Computed values

BaSrZr2O6 (space group Pmm2)
functional: PBEsol
density: 5.789 g cm⁻³
mean NN distance: 2.216 Å
lattice constant a: 4.160 Å
cell parameter along the b axis: 8.315 Å
cell length c: 4.174 Å
Sr-site bond length averaged over the 4 nearest neighbours: 2.740 Å